Calculated properties

According to HSE06-D3(BJ)//r²SCAN+rVV10, the reaction SiHCl* → SiCl* + H* (decomposition of an adsorbed fragment; the group's H moves to a surface Si atom that is bonded to its site) bridging neighbouring atoms of two dimers in one row (Si and Si) on otherwise uncovered silicon (001) surface with 2×1 periodicity (2.36 nm² cell) (remark: r2SCAN+rVV10 missed its lab check on barriers; a spin crossing wasn't calculated; a state with two lone dangling bonds may have a lower, spin-polarized form) has a ΔE‡ of 0.96 eV.
According to r²SCAN+rVV10, the reaction Si-N + NH3 → Si-NH2 + H-N of one molecule with one Si-N bond in amorphous SiOCN with 11 at.% H (Si₄₀O₄₀N₁₈C₁₀H₁₄ model) (at one 1.8 Å bond picked for a low transition state, with the attacked Si bonded to 1 O, 2 N and 1 C, and the leaving N to 3 Si at angles of 111° and 131° to the bond) (remark: barely checked against measurements; the glass is a bond-switching model; other bonds change too; probably about 0.2 eV too low, to judge by coupled cluster on molecules; includes the molecule's move from another atom, where it may react more easily) has an Ea (from the molecule's lowest state next to the bond) of 0.73 eV.
According to HSE06-D3(BJ)//r²SCAN+rVV10, the reaction C2H3O2* + H2 → AcOH + H* at a full inhibitor layer of acetic acid (bound by AcOH + OH* → C2H3O2* + H2O; 3.4 per nm²) on amorphous SiO₂ surface with an OH density of 4.1 nm⁻² (1.45 nm² cell) (remark: r2SCAN+rVV10 missed its lab check on layers' densities and losses; one patch of a glass that a learned potential made; the slab has a lower form) has a reaction barrier from the adsorbed state of 1.72 eV, an ETS relative to the separated reactants of 1.60 eV, a reaction energy from the separated reactants to the adsorbed products of 0.54 eV, an overall energy change of reaction from isolated reactants to isolated products of 1.04 eV and a product desorption energy of 0.50 eV.
According to HSE06-D3(BJ)//r²SCAN+rVV10, the etch step (*Ge)GeF3 + HCl(g) → *GeH + GeClF3(g) (HCl breaking the last Ge-Ge back bond; once the site has reacted with 2 HF) on Ge(100)-2×1 with the dangling bond of every dimer atom saturated by one H (1.28 nm² cell) (remark: r2SCAN+rVV10 missed its lab check on barriers; other bonds change too) has an activation energy Ea with respect to the adsorbed reactant state of 1.85 eV and a TS energy relative to isolated reactants of 1.55 eV.
At the HSE06-D3(BJ)//r²SCAN+rVV10 with a CCSD(T) cluster correction level, the etch step (*N)2(*NH)SiF + H2O(g) → (*N)2SiF(OH)···*NH2 (H2O adding across the Si-N back bond (to *NH); biaxially strained by -2%) on β-Si3N4(0001) with 6.0 NH2 and 6.0 NH per nm² (1.44 nm² cell) (remark: r2SCAN+rVV10 missed its lab check on barriers) shows an activation energy Ea with respect to the adsorbed reactant state of 1.99 eV, a TS energy relative to isolated reactants of 1.58 eV and a reverse activation barrier of 0.84 eV.
At the HSE06-D3(BJ)//r²SCAN+rVV10 level, the reaction MoOCl4 → MoOCl3* + Cl* on amorphous Al2O3 with 7.2 F per nm² (1.11 nm² cell) (remark: r2SCAN+rVV10 missed its lab check on barriers; includes a rearrangement of the surface; one patch of a glass that a learned potential made; the slab has a lower form) shows a reaction barrier from the adsorbed state of 0.41 eV.
At the HSE06-D3(BJ)//r²SCAN+rVV10 level, the reaction O-H* + Ru(acac)2(CO)2 → O-Ru(acac)(CO)2* + Hacac (Ru(acac)2(CO)2 = bis(acetylacetonato)dicarbonylruthenium) on a-WO₃ surface (4.1 OH nm⁻²) representing the native oxide of tungsten (1.46 nm² cell) (remark: r2SCAN+rVV10 missed its lab check on barriers; a higher saddle may lie on the way; one patch of a glass that a learned potential made; the saddle covers only part of the step) shows a reaction barrier from the adsorbed state of 0.52 eV and an ETS relative to the separated reactants of -0.73 eV.
According to r²SCAN+rVV10, the etch step (*Si)SiCl3 → *SiCl + SiCl2(g) (SiCl2 leaving; once the site has reacted with 2 Cl2) on Si₀.₅Ge₀.₅(100)-(2×1), with one Cl on each dimer atom (1.22 nm² cell) (remark: this method missed its lab check on barriers; includes the strain of a crowded layer; one random arrangement of the alloy) has a kinetic barrier of 0.86 eV and an energy barrier of the back reaction from the adsorbed products of 0.22 eV.
At the HSE06-D3(BJ)//r²SCAN+rVV10 level, the reaction P (adatom) + As (top layer) → P (top layer) + As (adatom) (an adatom's exchange into the top layer) on clean InAs(110) (1.57 nm² cell) (remark: not checked against measurements; a lower path may exist) shows a ΔE‡ of 0.51 eV, a barrier for the reverse reaction of 0.48 eV and an overall energy barrier (largest rise from any state to a later one) of 0.51 eV.
At the rev-vdW-DF2//r²SCAN+rVV10 level, the reaction Al (adatom) + Ge (top layer) → Al (top layer) + Ge (adatom) (an adatom's exchange into the top layer) on adsorbate-free Ge-terminated Si(001) surface with 2×1 periodicity (2.36 nm² cell) (remark: not checked against measurements) shows a ΔE‡ of 0.54 eV and a barrier for the reverse reaction of 0.40 eV.
According to r²SCAN+rVV10, the reaction Zn(CH3)2(g) → ZnCH3* + CH3* (dissociative adsorption) at the two atoms of one dimer (bare As and bare As) on clean GaAs(001) with the c(4×4)β reconstruction (the dimer is the middle one of its block, 1.28 nm² cell) (remark: this method missed its lab check on barriers; other bonds change too) has an energy barrier measured from the adsorbed state of 1.22 eV, an ETS relative to separated reactants of 0.72 eV, a barrier for the reverse reaction of 1.86 eV and an overall energy barrier (largest rise from any state to a later one) of 1.22 eV.
At the RPBE//r²SCAN+rVV10 level, the reaction C3H8(g) → CH(CH3)2* + H* (dissociative adsorption; CH(CH3)2 goes to the Al rest atom and H to the Al adatom) at an adatom and the nearest rest atom (bare Al and bare Al) on 2×2 Al adatom structure of clean AlN(0001) (1.00 nm² cell) (remark: r2SCAN+rVV10 missed its lab check on barriers) shows an energy barrier measured from the adsorbed state of 1.63 eV, an ETS relative to separated reactants of 1.70 eV, a barrier for the reverse reaction of 1.19 eV and an overall energy barrier (largest rise from any state to a later one) of 1.70 eV.